Simulation summary

compound  space group  theory  result
BaCaAgAu  Amm2  DFT-r2SCAN  field gradient Vzz (Au) -16.6 ×10²¹ V/m²; field gradient's asymmetry (Au) 0.72
Mg3Pt2Si2  Pbcm  DFT-r2SCAN  field gradient Vzz (Pt) 21.1 ×10²¹ V/m²; field gradient's asymmetry (Pt) 0.34
CaZrIr  P4/nmm  DFT-r2SCAN  field gradient Vzz (Ir) -1.66 ×10²¹ V/m²; field gradient's asymmetry (Ir) 0.00; quadrupole coupling size (Ir) 32.7 MHz; highest NQR line (Ir) 16.4 MHz
AuSn2  I4/mcm  DFT-r2SCAN  field gradient Vzz (Au) 7.42 ×10²¹ V/m²; field gradient's asymmetry (Au) 0.00; quadrupole coupling size (Au) 98.1 MHz; highest NQR line (Au) 49.1 MHz
Ce6OsBr10  P-1  r2SCAN+U  field gradient Vzz (Os) -55.4 ×10²¹ V/m²; field gradient's asymmetry (Os) 0.10; quadrupole coupling size (Os) 1151 MHz; highest NQR line (Os) 577 MHz
F6IrTl3  Immm  DFT-r2SCAN  field gradient Vzz (Ir) 4.93 ×10²¹ V/m²; field gradient's asymmetry (Ir) 0.49; quadrupole coupling size (Ir) 97.3 MHz; highest NQR line (Ir) 50.6 MHz
AuBPd3  Amm2  DFT-r2SCAN  field gradient Vzz (Au) 5.28 ×10²¹ V/m²; field gradient's asymmetry (Au) 0.60; quadrupole coupling size (Au) 69.8 MHz; highest NQR line (Au) 36.9 MHz
Au2BaSe4Sn  I222  r2SCAN+rVV10  field gradient Vzz (Au) -40.2 ×10²¹ V/m²; field gradient's asymmetry (Au) 0.08
Ba2Ga4PtZn3  P-4m2  DFT-r2SCAN  field gradient Vzz (Pt) 23.3 ×10²¹ V/m²; field gradient's asymmetry (Pt) 0.00
Fe2IrPt  P4/mmm  DFT-r2SCAN  field gradient Vzz (Fe) 0.03 ×10²¹ V/m²; field gradient Vzz (Ir) 5.88 ×10²¹ V/m²; field gradient's asymmetry (Ir) 0.00; quadrupole coupling size (Ir) 116 MHz; highest NQR line (Ir) 58.0 MHz; field gradient Vzz (Pt) 7.29 ×10²¹ V/m²
AuIn2La3  P4/mmm  DFT-r2SCAN  field gradient Vzz (Au) 4.97 ×10²¹ V/m²; field gradient's asymmetry (Au) 0.00; quadrupole coupling size (Au) 65.7 MHz; highest NQR line (Au) 32.9 MHz
Sr8PtBi5  I-4  r2SCAN+rVV10  field gradient Vzz (Pt) -6.20 ×10²¹ V/m²; field gradient's asymmetry (Pt) 0.00
K3CaIrO6  R-3c  DFT-r2SCAN  field gradient Vzz (Ir) 4.40 ×10²¹ V/m²; field gradient's asymmetry (Ir) 0.00; quadrupole coupling size (Ir) 86.7 MHz; highest NQR line (Ir) 43.4 MHz
MoPt5Zn4  P4/mmm  DFT-r2SCAN  field gradient Vzz (Mo) 1.39 ×10²¹ V/m²; quadrupole coupling size (Mo) 0.739 MHz; highest NQR line (Mo) 0.222 MHz
MnPt6In  Fm-3m  DFT-r2SCAN  field gradient Vzz (Pt) -7.29 ×10²¹ V/m²; field gradient's asymmetry (Pt) 0.24
Cl6CrHgSb  P312  r2SCAN+U+rVV10  field gradient Vzz (Hg) -2.10 ×10²¹ V/m²; field gradient's asymmetry (Hg) 0.00; quadrupole coupling size (Hg) 19.6 MHz; highest NQR line (Hg) 9.82 MHz; field gradient's asymmetry (Cr) 0.91
BaIr3Si7  R-3c  DFT-r2SCAN  field gradient Vzz (Ir) 6.53 ×10²¹ V/m²; field gradient's asymmetry (Ir) 0.66
FeIrRhW  I-4m2  DFT-r2SCAN  field gradient Vzz (W) -1.69 ×10²¹ V/m²
Au2Sr2Zn  Immm  DFT-r2SCAN  field gradient Vzz (Au) 22.4 ×10²¹ V/m²; field gradient's asymmetry (Au) 0.01
ordered Hf0.5Ti0.5Au3  Pmm2  DFT-r2SCAN  field gradient Vzz (Hf) -0.81 ×10²¹ V/m²; field gradient's asymmetry (Hf) 0.31; quadrupole coupling size (Hf) 66.2 MHz
MnPt2Zn  P4/mmm  DFT-r2SCAN  field gradient Vzz (Pt) 16.5 ×10²¹ V/m²; field gradient's asymmetry (Pt) 0.61
Ga4PtRh3  I4/mmm  DFT-r2SCAN  field gradient Vzz (Pt) -3.62 ×10²¹ V/m²; field gradient's asymmetry (Pt) 0.00
Ba8RhPt2Au  P2/m  DFT-r2SCAN  field gradient Vzz (Pt) 5.22 ×10²¹ V/m²; field gradient's asymmetry (Pt) 0.97; field gradient Vzz (Au) 12.8 ×10²¹ V/m²; field gradient's asymmetry (Au) 0.24
La8RuRhIr2  P2/m  DFT-r2SCAN  field gradient Vzz (Ir) 12.2 ×10²¹ V/m²; field gradient's asymmetry (Ir) 0.72; quadrupole coupling size (Ir) 241 MHz; highest NQR line (Ir) 131 MHz
BCoPt  Fdd2  DFT-r2SCAN  field gradient Vzz (Pt) -12.4 ×10²¹ V/m²; field gradient's asymmetry (Pt) 0.66
Au2Ca6S  P21/c  DFT-r2SCAN  field gradient Vzz (Au) 11.2 ×10²¹ V/m²; field gradient's asymmetry (Au) 0.91; quadrupole coupling size (Au) 148 MHz; highest NQR line (Au) 83.6 MHz
AuOScY2  P4/mmm  DFT-r2SCAN  field gradient Vzz (Au) 7.42 ×10²¹ V/m²; field gradient's asymmetry (Au) 0.00; quadrupole coupling size (Au) 98.1 MHz; highest NQR line (Au) 49.1 MHz
Mo5PtV6  Immm  DFT-r2SCAN  field gradient Vzz (Pt) 3.86 ×10²¹ V/m²; field gradient's asymmetry (Pt) 0.28
IrTi2Zn5  Pbam  DFT-r2SCAN  field gradient Vzz (Ir) 13.8 ×10²¹ V/m²; field gradient's asymmetry (Ir) 0.84
CrPtZr2  P4/mmm  DFT-r2SCAN  field gradient Vzz (Pt) -23.1 ×10²¹ V/m²; field gradient's asymmetry (Pt) 0.00
CuIrPdS4  Imma  DFT-r2SCAN  field gradient Vzz (Ir) -11.2 ×10²¹ V/m²; field gradient's asymmetry (Ir) 0.13
Al2AuCuS4  I-42m  DFT-r2SCAN  field gradient Vzz (Au) -6.65 ×10²¹ V/m²; field gradient's asymmetry (Au) 0.00